DD-PBE0 on HSE06 geometries gives a Cr-for-Zr substitution in m-zirconium dioxide (charge +1, spin 1/2, about C1 symmetry, nucleus: Zr with 7 O at 2.03 to 2.30 Å, 3.13 Å from the atom with the most spin) (remark: hardly checked against measurements for such a metal; the isotropic part is numerically unsure by about 3 MHz; the isotropic part lacks core polarization) an isotropic ⁹¹Zr hyperfine coupling a of -21.6 MHz. PBEsol on HSE06 geometries predicts that the La–W complex (La(Zr)–W(Hf)) in ordered Hf₀.₅Zr₀.₅O₂ (space group Pc, no. 7) (polar orthorhombic phase, Hf and Zr in alternate (001) planes, charge -2, spin 3/2, about C1 symmetry, nucleus: Zr with 7 O at 2.05 to 2.22 Å, 3.48 Å from the atom with the most spin) (remark: hardly checked against measurements for such a metal; the isotropic part is numerically unsure by about 3 MHz; the isotropic part lacks core polarization) has an isotropic ⁹¹Zr hyperfine coupling a of -6.05 MHz. DD-PBE0 on HSE06 geometries predicts that N on O's site next to a vacancy of O in ZrSiO4 (space group I41/amd) (charge 0, spin 1/2, about Cs symmetry, nucleus: Zr with 7 O at 2.06 to 2.24 Å, 3.76 Å from the atom with the most spin) (remark: this charge is never the stable one; the isotropic part is numerically unsure by about 3 MHz; the isotropic part lacks core polarization) has an isotropic ⁹¹Zr hyperfine coupling a of -22.3 MHz.